Simulation summary

[RPBE] CoW (P-6m2), (11-20) surface, 4.0 Å slab: E_vac − EF = 4.04 eV
[DFT-PBEsol] ZnCu (R-3m), (10-10) surface, 6.0 Å slab: E_vac − EF = 4.52 eV
[RPBE] face-centered cubic copper, (1 1 1) surface, 12.6 Å slab: E_vac − EF = 4.61 eV; vs experiment: work function = 4.86 eV (single crystal, (111) face, photoelectric)
[DFT (r2SCAN)] iron palladium (FePd) (R-3m), (11-20) surface, 5.4 Å slab: E_vac − EF = 4.28 eV